When hafnium-doped wurtzite AlN (6.25% of the cation sites) with 2.08% compensating cation vacancies ((0001) growth plane, -3% biaxial strain, disorder represented by a single quasi-random Al44Hf3N48 supercell) is calculated with PBEsol (remark: not checked against measurements), the longitudinal acoustic velocity along c (open circuit) is 9.95 km/s.
When gaseous AlCl2(OSiH3) (name: dichloro(siloxo)aluminium) is calculated with ωB97M-V without VV10//ωB97X-D3(BJ), the dipole moment is 0.88 D.
When a Co substitutional on Zr in tetragonal Al3Zr (I4/mmm) (ZrAl3 prototype, tI16) is calculated with PBEsol (remark: not checked against measurements; it's magnetic in only some functionals), the formation energy relative to the most stable Co site in the extreme Al-rich limit, where a native defect has zero formation energy is 0.00 eV, the formation energy relative to the most stable Co site in the extreme Zr-rich limit, where a native defect has zero formation energy is 2.44 eV and the E_f − E_f,min for Co sites at mid-range chemical potentials is 0.70 eV.
When an N atom (in C6H19N3Sb; bonded to 2 C and Sb) of reacted Sb(NMe2)3 (turned into C6H19N3Sb (with H from the slab, on O)) on (101) surface of α-cristobalite SiO2 with a single-silanol density of 4.9 nm⁻² (surface coverage 0.61 nm⁻²) is calculated with r2SCAN ΔSCF on r2SCAN+rVV10 geometries (remark: not checked against measurements; other products may be lower), the initial-state part of the N 1s shift (relative to N bonded to 2 C and Sb in gaseous Sb(NMe2)3) is 0.60 eV.
When the reaction La(CH3)* + Cl* + CH4(g) → La(CH3)2* + HCl(g) at a top La atom (originally bonded to 8 Cl) on LaCl3(10-10) surface (A = 1.96 nm² per surface cell) is calculated with RPBE//r2SCAN+rVV10 (remark: not checked against measurements), the energy of reaction for ligand uptake is 2.92 eV.
When the gas-phase reaction ZnH(SMe) → Zn + MeSH is calculated with ωB97M(2)//PBE0-D3(BJ) (remark: not checked against measurements), the one-step enthalpic barrier at 298 K is 269.2 kJ mol⁻¹.
We ran transition-state theory on optB88-vdW//r2SCAN+rVV10 on (1,3-cyclohexadiene)(p-cymene)ruthenium adsorbed on a full inhibitor layer of acetic acid (bound by AcOH → C2H3O2* + ½ H2; 7.6 per nm²) on clean (0001) surface of ruthenium (slab cell with a surface area of 1.57 nm²) (remark: not checked against measurements; with estimated vibrations) and found that its 150 °C rate constant for desorption as the intact molecule, as log10(k/s⁻¹) is 11.4 and its 250 °C rate constant for desorption as the intact molecule, as log10(k/s⁻¹) is 12.8.
When I atom elimination from WOI2 upon gas-phase electron capture to leave the WOI⁻ anion is calculated with CCSD(T)//ωB97X-D3(BJ) (remark: not checked against measurements; some of this molecule's thresholds have a large triples correction; a ground state's spin is unsure), the thermochemical threshold Eth(0 K) is 1.35 eV.
When the gas-phase dissociative electron attachment e⁻ + ZrCpH → ZrCp⁻ + H is calculated with B2GP-PLYP-D3(BJ)//ωB97X-D3(BJ) (remark: not checked against measurements), the thermochemical threshold Eth(0 K) is 2.57 eV.
When interstitial O in amorphous In-Zn oxide (In:Zn = 5:1) (at a site where it rests at charge 0 as a peroxide ion, with O bonded to In at 2.13 Å, In at 2.21 Å, and O bonded to In at 2.14 Å, In at 2.33 Å, In at 2.63 Å) is calculated with HSE06 (remark: a learned potential made the glass; not checked against measurements, and a related check on crystals missed; a single hole may be bound too weakly; one site in one model), the (0/-1) level's depth below the conduction band minimum is -0.12 eV, the (-1/-2) level's depth below the conduction band minimum is 0.87 eV, the acceptor ionization energy (0/-1) is 1.88 eV and the (-1/-2) level relative to the valence band maximum is 0.89 eV.
When Ta on an interstitial site at the Shockley partial with a 90° angle between Burgers vector and dislocation line in cubic Si (Fd-3m) (Burgers vector 1/6⟨112⟩, line along ⟨110⟩, glide plane (111), core structure: glide set, with the double-period reconstruction, one defect per 15.4 Å of line) is calculated with r²SCAN, the shortest bond length of Ta at the dislocation core in the 0 charge state is 2.51 angstrom, the Loewdin partial charge of the tantalum atom at the dislocation core, for overall defect charge 0 is 0.16 e, the Hirshfeld magnetic moment of Ta at the dislocation core in charge state 0 is 0.37 μB, the lowest-energy site to core center distance (q = 0) is 1.8 angstrom and the percentage excess in Voronoi volume, in the pristine core, at its preferred site in charge state 0 is 3.1 %.
When oxygen vacancy near the Al2O3/Si(001) interface (2.8 Å inside amorphous Al2O3 from interface 1 between Al2O3 and the upper (001) surface of Si, 3-fold Al-coordinated site) is calculated with TASK (remark: one site in one model; shallow levels aren't counted; a nearby site is lower; a lower state of another sort isn't counted; a lower structure may be missing), the stable charge state q for EF = EV (Si) is 2 e and the defect charge state with the Fermi level at the Si conduction band edge is 0.00 e.
We ran PBE0-D3(BJ) on gaseous Hf(OMe)4(NHMe2) and found that its dipole moment is 1.49 D, its E_HOMO is -7.12 eV, its calculated ΔE_HOMO-LUMO is 6.84 eV, its zero-point vibrational energy is 683.8 kJ mol⁻¹, its S° at T = 298 K is 645 J/(mol K) and its harmonic vibrational frequency of the most intense IR band is 1193 cm⁻¹.
We ran RPBE on cubic BN (F-43m) (under uniaxial tension along [110], all other stress components relaxed) and found that its true stress in tension at 1% strain is 8.27 GPa, its true stress in tension at 2.5% strain is 19.7 GPa, its true stress in tension at 5% strain is 36.1 GPa, its true stress in tension at 7.5% strain is 49.6 GPa, its true stress in tension at 10% strain is 60.3 GPa and its true stress in tension at 12.5% strain is 68.5 GPa.
When interstitial O atom in the vicinity of the a-Al2O3/a-InGa3Zn2O8 interface (0.9 Å into the amorphous InGa3Zn2O8 from interface 2, bonded to 1 Al + 1 In + 1 O at charge +2, bonded to 1 Ga + 1 In + 1 Zn at charge -2) is calculated with HSE06 (remark: one site in one model; a metastable level; includes a wider rearrangement of the stack; the defect moves or rebonds away from this site; not converged with the cell's size; its depth differs with its charge; this method missed its lab check; includes rebonding), the unrelaxed trap level (-1 → -2, initial-state geometry) above the valence band top of amorphous InGa3Zn2O8 is 3.09 eV, the E_relax after vertical transition (-1 → -2) is 1.97 eV and the configuration coordinate displacement ΔQ for the -1/-2 transition is 6.6 amu^½ Å.
When an Al substitutional on Ge complexed with an O vacancy in tetragonal GeO2 (charge state +1) is calculated with r²SCAN (remark: such values missed their lab check), the initial-state O 1s core-level binding energy shift relative to the pristine crystal for an atom 4.7 Å from the defect center is 0.80 eV.